compound & symmetry & system & method & remark & electron affinity [eV] \\
\hline
(0 1 0) ordered Cd$_{0.5}$Zn$_{0.5}$Se$_{0.5}$Te$_{0.5}$ surface & Cc, no. 9 & 4.3 Å slab & HSE06 hybrid DFT & - & 3.14 \\
(0 0 1) AmI$_2$ surface & P2$_1$/c, no. 14 & 11.4 Å slab & DFT (PBEsol) & - & 2.73 \\
(0 1 0) PdCs$_2$Te$_2$ surface & Immm, no. 71 & 12.3 Å slab & r2SCAN meta-GGA & - & 3.56 \\
CaFAt & P4/nmm & sheet, 3 layers & r2SCAN+D3(BJ) & - & 2.20 \\
ordered Hg$_{0.5}$Zn$_{0.5}$S & - & (110) surface slab, thickness: approx. 8 Å, indexing: ordered cell, substitution: Se for outermost S & DFT-LDA & - & 4.36 \\
VTeI & P2$_1$/m, no. 11 & 2D sheet, 2-layer & rev-vdW-DF2 & - & 4.57 \\
Cd3Hg2S5 & Imm2 & (100) surface, 8.3 Å film & DFT (PBEsol) & - & 4.60 \\
VNICl$_3$ & - & point defect S$_\text{Cl}$ (site 3 of 3) in a sheet, dopant: S, 8.33% & DFT (PBEsol) & doubtful & 6.16 \\
ReSTe & P-1 & sheet, 2 layers & HSEsol & - & 3.93 \\
AcGaF6 & R-3m & (11-20) surface, 3.6 Å film & r2SCAN+D4 & - & 2.44 \\
powellite (MoCaO$_4$) & - & (0 0 1)-oriented surface, 5.7 Å slab & r2SCAN meta-GGA & - & 3.63 \\
Rb2LiCoCl6 & P-3m1 & (11-20) surface, 10.3 Å film & HSE06 hybrid DFT & - & 4.36 \\
RhPoBr & - & point defect V$_\text{Rh}$[0] in a sheet, 36 atoms/cell & r2SCAN meta-GGA & doubtful & 4.56 \\
Ca2AlTaO6 & P21/c & (010) surface, 5.4 Å film & rev-vdW-DF2 & - & 2.26 \\
(0 1 0) ordered AlP$_{0.8}$As$_{0.2}$ surface & Cm, no. 8 & 7.8 Å slab & r2SCAN meta-GGA & - & 4.23 \\
(1 0 0) RuCaAsF surface & P4/nmm, no. 129 & 4.0 Å slab & rev-vdW-DF2 & - & 4.14 \\
(1 0 0) Cd$_2$MgS$_2$Se surface & Imm2, no. 44 & 8.3 Å slab & r2SCAN meta-GGA & - & 3.93 \\
(0 0 1) Bi$_2$In$_3$La surface & C2/c, no. 15 & 4.6 Å slab & HSE06 hybrid DFT & - & 3.99 \\
(0 0 1) CdPb$_2$S$_3$ surface & Cmcm, no. 63 & 8.7 Å slab & MS1 & - & 3.33 \\
(0 1 0) ordered Mg$_{0.2}$Cd$_{0.4}$Hg$_{0.4}$Te surface & Imm2, no. 44 & 9.2 Å slab & optB88-vdW & - & 4.08 \\
(1 0 0) Hg$_2$CdTe$_3$ surface & I-4m2, no. 119 & 6.9 Å slab & DFT (PBEsol) & - & 4.05 \\
(0 0 1) alpha-ThCl$_4$ surface & - & 12.8 Å slab & HSE06 hybrid DFT & - & 3.80 \\
BiSbSe2Te & R3m & sheet, 1 layer & r2SCAN+D4 & - & 4.65 \\
(11-20) Cd$_2$MgSTe$_2$ surface & P3m1, no. 156 & 4.4 Å slab & DFT (PBEsol) & - & 3.49 \\